{"formula": "ZrN", "sg": "Fm-3m", "case": "dissolved Si, rich limits set by the pure elements or spontaneous vacancies, ignoring other compounds", "xc": "PBEsol on r²SCAN geometries", "remark": "the same calculation in r2SCAN missed its lab check", "activation energy for Zr-vacancy-mediated diffusion at equilibrium under Zr-rich conditions, referenced to the most stable site [eV]": 8.54, "equilibrium Ea for N-vacancy-assisted diffusion from the ground-state site, Zr-rich [eV]": 3.27, "equilibrium Ea for Zr-vacancy-assisted diffusion from the ground-state site, N-rich [eV]": 3.81, "activation energy for N-vacancy-mediated diffusion at equilibrium under N-rich conditions, referenced to the most stable site [eV]": 10.43}
{"formula": "ZrC", "sg": "Fm-3m", "case": "copper impurity atoms dissolved, Δμi ≤ 0 and vacancy E_f ≥ 0 as the only bounds on the rich limits, no limits from other compounds", "xc": "r2SCAN", "remark": "this method missed its lab check; this route is in doubt", "activation energy for Zr-vacancy-mediated diffusion at equilibrium under Zr-rich conditions, referenced to the most stable site [eV]": 12.45, "equilibrium Ea for Zr-vacancy-assisted diffusion from the ground-state site, C-rich [eV]": 9.02}
{"formula": "ZrB2", "sg": "P6/mmm", "case": "nickel impurity atoms dissolved, Δμi ≤ 0 and vacancy E_f ≥ 0 as the only bounds on the rich limits, no limits from other compounds", "xc": "PBEsol on r²SCAN geometries", "remark": "the same calculation in r2SCAN missed its lab check; may not be converged with the cell's size; this route is in doubt", "activation energy for Zr-vacancy-mediated diffusion at equilibrium under Zr-rich conditions, referenced to the most stable site [eV]": 14.33, "equilibrium Ea for Zr-vacancy-assisted diffusion from the ground-state site, B-rich [eV]": 6.81}